crystal & space group & system & functional & result \\
\hline
Sc$_{2}$MgCu$_{3}$ & P$\bar{3}$m1 & - & DFT (r2SCAN) & r2SCAN electron-phonon resistivity at 300 K in the lowest-resistivity direction, including any SOC correction 29.60 uOhm cm \\
ScTi$_{4}$N$_{5}$ & Immm & - & DFT (r2SCAN) & r2SCAN electron-phonon resistivity at 300 K in the lowest-resistivity direction, including any SOC correction 21.67 uOhm cm \\
NbV$_{2}$B$_{6}$ & P6/mmm & spin-orbit: if heavy & DFT (r2SCAN) & r2SCAN electron-phonon resistivity at 300 K in the lowest-resistivity direction, including any SOC correction 10.06 uOhm cm; r2SCAN electrical resistivity anisotropy ratio (max/min, including any SOC correction) 1.18; electrical resistivity due to phonon scattering at 77 K in the Ziman approximation, using r2SCAN with any correction for spin-orbit interaction 0.57 uOhm cm; d ln ρ$_{e}$-ph/dT at T = 300 K (r2SCAN, SOC-corrected where applicable) 0.472 % per K; Drude momentum relaxation time of electrons at 300 K in r2SCAN, with any spin-orbit coupling correction included 12.6 fs; unscreened free-carrier plasma energy (r2SCAN meta-GGA, any SOC correction included) 6.05 eV \\
Sc$_{3}$GeS$_{2}$ & P$\bar{3}$m1 & spin-orbit: if heavy & DFT (r2SCAN) & r2SCAN electron-phonon resistivity at 300 K in the lowest-resistivity direction, including any SOC correction 34.25 uOhm cm; r2SCAN electrical resistivity anisotropy ratio (max/min, including any SOC correction) 1.17; electrical resistivity due to phonon scattering at 77 K in the Ziman approximation, using r2SCAN with any correction for spin-orbit interaction 4.10 uOhm cm; d ln ρ$_{e}$-ph/dT at T = 300 K (r2SCAN, SOC-corrected where applicable) 0.382 % per K; Drude momentum relaxation time of electrons at 300 K in r2SCAN, with any spin-orbit coupling correction included 10.2 fs; unscreened free-carrier plasma energy (r2SCAN meta-GGA, any SOC correction included) 3.66 eV \\